B1 zinc(II) oxide, uniaxial [111] strain of -1% by mBJ -> computed band gap 2.85 eV [lab value: unstrained ZnO (phase not stated): band gap = 3.44 eV (direct, extrapolated to 0 K)]